Simulation summary

A sheet of PtS2 (P-3m1) (3 layers) was studied in optB88-vdW, where its ionization potential equals 6.0 eV.